DFT results

## GaCl in C2/m, atomically thin sheet, 1L
rVV10 results
CBM depth below vacuum: 4.61 eV

## Rb2Cd2OSe2(010) surface in C2/m, 6.4-Å-thick slab
HISS results
CBM depth below vacuum: 2.51 eV

## MgCd2STe2(11-20) surface in P3m1, 11.0-Å-thick slab
r2SCAN+D4 results
CBM depth below vacuum: 3.83 eV

## BaZnSi(11-20) surface in P6_3/mmc, 8.6-Å-thick slab
HSE results
CBM depth below vacuum: 2.74 eV

## rhombohedral NdOF(11-20) surface, 5.9-Å-thick slab
GGA-PBEsol results
remark: doubtful: the run may have ended in a false, metastable or unconverged electronic or spin state
CBM depth below vacuum: 2.58 eV

## ordered Hf0.5Ti0.5Se2(110) surface in Imma, 12.9-Å-thick slab
HSE results
CBM depth below vacuum: 5.19 eV

## RuSe2 in C2/m, sheet, 2 layers
r2SCAN+D3(BJ) results
CBM depth below vacuum: 4.64 eV

## ordered Ga0.2Al0.8P0.2As0.8(100) surface in Imm2, 8.0-Å-thick slab
HSEsol results
CBM depth below vacuum: 4.04 eV

## CsScS2(11-20) surface in P6_3/mmc, 9.6-Å-thick slab
HISS results
CBM depth below vacuum: 1.45 eV

## Sr2UCu2S5 in C2/m, (010) surface, 3.9 Å film
HSEsol results
CBM depth below vacuum: 2.45 eV

## In3P2As in P63mc, (10-10) surface, 7.3 Å film
mBEEF results
CBM depth below vacuum: 4.07 eV

## Pb5CdSe6 in C2/m, (010) surface, 19.1 Å film
optPBE-vdW results
CBM depth below vacuum: 4.10 eV

## NaBa2O6I in Fm-3m, (110) surface, 5.9 Å film
GGA-PBEsol results
CBM depth below vacuum: 3.25 eV

## ordered AlP0.4As0.6(100) surface in C2, 8.8-Å-thick slab
r2SCAN+D4 results
CBM depth below vacuum: 4.62 eV

## Al2SiS(110) surface in I-42d, 15.7-Å-thick slab
HSE results
CBM depth below vacuum: 4.28 eV

## InMnVF6 in P312, (11-20) surface, 5.5 Å film
HSE results
CBM depth below vacuum: 2.50 eV

## AgPb2ClBr4 in C2/m, (100) surface, 5.9 Å film
r²SCAN results
CBM depth below vacuum: 3.55 eV

## GeTe in P3m1, atomically thin sheet, 1L
r²SCAN results
remark: doubtful
CBM depth below vacuum: 3.47 eV
experiment: GeTe (R3m): electron affinity 4.2 eV (2e+20 carriers per cm³, from Al-Al2O3-GeTe junction, tunnelling)

## Mn3PtS8 in R-3m, sheet, 1 layer
r²SCAN results
CBM depth below vacuum: 5.38 eV

## CaZrO3 in Cmcm, (010) surface, 20.7 Å film
HSE results
CBM depth below vacuum: 1.14 eV

## InSnI3(110) surface in C2/m, 8.6-Å-thick slab
DFT-LDA results
CBM depth below vacuum: 3.73 eV

## MgCu2SiSe3Te(010) surface in Cm, 12.2-Å-thick slab
HSE results
CBM depth below vacuum: 3.57 eV

## ordered AlP0.6Sb0.4(100) surface in Imm2, 8.1-Å-thick slab
r²SCAN results
CBM depth below vacuum: 4.13 eV

## ordered Mg0.5Cd0.5S0.5Se0.5(010) surface in Pm, 18.7-Å-thick slab
HSE12 results
CBM depth below vacuum: 3.67 eV

## KAs2(110) surface in C2/m, 13.7-Å-thick slab
HSE results
CBM depth below vacuum: 3.08 eV

## CaMgF4, (001) film, about 8 Å thick (on the ordered crystal's own axes)
mBEEF results
CBM depth below vacuum: 1.34 eV

## BiNbO4(010) surface in C2/c, 16.8-Å-thick slab
DFT-LDA results
CBM depth below vacuum: 5.21 eV

## Tl2ReCl2Br4(001) surface in C2/m, 11.8-Å-thick slab
r²SCAN results
remark: not the ground state
CBM depth below vacuum: 4.65 eV

## MgCdZn3Te5 in Imm2, (100) surface, 4.4 Å film
DFT-LDA results
CBM depth below vacuum: 3.28 eV

## Sb6S4Te5, atomically thin sheet
HSE12 results
remark: doubtful
CBM depth below vacuum: 4.21 eV

## PtTeSe4 in C2/m, atomically thin sheet, 1L
EV93 results
CBM depth below vacuum: 4.13 eV

## CdI2 in R-3m, atomically thin sheet, 4L
r2SCAN+D3(BJ)-ATM results
CBM depth below vacuum: 3.81 eV